adsorbate-free Ru (0001) facet, C atom (bonded to H, 2 C and Mo, and to Ru of the surface; C-C 1.43 Å, C-Mo 2.38 Å, C-surface Ru 2.49 Å) of intact adsorbed Mo(C6H6)2, θ = 0.99 nm⁻² by r2SCAN ΔSCF on r2SCAN+rVV10 geometries (remark: its lab check passed, but had no case like this; partly dissociated, with a bond stretched by over 18%; at best metastable, as a reacted form is lower) -> C 1s BE (vs. E_F, one-point calibration to experiment) 284.62 eV
clean RuAl(110), C atom (bonded to H, 2 C and Mg; one of 2 alike) of intact adsorbed MgCp2, θ = 1.00 nm⁻² by RPBE ΔSCF on r2SCAN+rVV10 geometries (remark: its lab check passed, but had no case like this; partly dissociated, with a bond stretched by over 18%; at best metastable, as a reacted form is lower) -> C 1s BE (vs. E_F, one-point calibration to experiment) 284.15 eV